First-principles data

iridium nickel antimonide (IrNi2Sb6) (space group No. 162) by vdW-DF-cx => calculated band gap 0.00 eV